Computed values

RuPtS4 (Cmmm), at 6 GPa by PBE => DOS within ~0.2 eV of EF 0.884 states/eV per atom
CoPtSi2 (Pmc21), +2.25% biaxial strain in the (001) plane, other dimensions held by optB88-vdW => DOS within ~0.2 eV of EF 0.215 states/eV per atom
FeCoPd (P3m1), +2% uniaxial strain along [0001] by PBEsol => DOS within ~0.2 eV of EF 1.221 states/eV per atom, average Fermi velocity 2.428 10⁵ m/s, spin polarization near EF -72.19 %, maximum site-projected spin moment 2.688 μ_B, E_strained − E_unstrained 3.241 meV per atom, applied uniaxial stress (σ > 0 for tension) 4.087 GPa
Ta2Si3C5 (P3m1) by WC => DOS within ~0.2 eV of EF 0.220 states/eV per atom
monoclinic Ga2Ni3Sb2 (C2/m) by r2SCAN => DOS within ~0.2 eV of EF 0.442 states/eV per atom
CuSnO2 (P4mm), -1.2% biaxial strain in the (001) plane by LDA (remark: doubtful) => DOS within ~0.2 eV of EF 0.350 states/eV per atom
rhombohedral ZrHf4C5 (R-3m), biaxial ε∥ = +1%, (0001) plane by PBEsol => DOS within ~0.2 eV of EF 0.147 states/eV per atom
monoclinic Cd2PdPt (C2/m) by PBE => DOS within ~0.2 eV of EF 0.469 states/eV per atom, average Fermi velocity 6.401 10⁵ m/s